crystal	space group	functional	elastic shear modulus [GPa]	elastic modulus (E) [GPa]
MgCoZn	#74	r²SCAN	55	139